DFT results

When La4MgCaS6 (space group P2/m) is calculated with DFT-r2SCAN, the average distance from S to its 6 nearest neighbors is 2.885 angstrom.

We ran DFT-r2SCAN on Sc3AsS (space group P21/m) and found that its average distance from S to its 6 nearest neighbors is 2.565 angstrom.

When Sc4AsSeS2 (space group Cmmm) is calculated with DFT-r2SCAN, the average distance from S to its 6 nearest neighbors is 2.681 angstrom.

We ran DFT-PBEsol on Cd3Pb4TeS2Se4 (space group Cm) and found that its average distance from S to its 6 nearest neighbors is 2.888 angstrom and its average distance from Te to its 6 nearest neighbors is 3.073 angstrom.

We ran DFT-r2SCAN on LaNa2SbS4 (space group P2/m) and found that its average distance from S to its 6 nearest neighbors is 2.895 angstrom.

When Sc8P4Se3S (space group Fmm2) is calculated with DFT-r2SCAN, the average distance from S to its 6 nearest neighbors is 2.707 angstrom.

When Mg5SrSeS5 (space group P1) is calculated with DFT-HSE06, the average distance from S to its 6 nearest neighbors is 2.690 angstrom.

When BaPb4TeS4 (space group Imm2) is calculated with DFT-HSE06, the average distance from S to its 6 nearest neighbors is 3.067 angstrom.

We ran DFT-r2SCAN on SnGe6Se2S3Te2 (space group Imm2) and found that its average distance from S to its 6 nearest neighbors is 2.915 angstrom.

We ran DFT-r2SCAN on In5GeSeS3 (space group Cm) and found that its average distance from S to its 6 nearest neighbors is 2.841 angstrom and its average distance from Se to its 6 nearest neighbors is 2.893 angstrom.

When Pb4Ca2Te2Se3S (space group Pmmm) is calculated with DFT-HSE06, the average distance from S to its 6 nearest neighbors is 3.006 angstrom.

When La8P4SeS2 (space group C2/m) is calculated with DFT-r2SCAN, the average distance from S to its 6 nearest neighbors is 3.002 angstrom and the average distance from Se to its 6 nearest neighbors is 3.061 angstrom.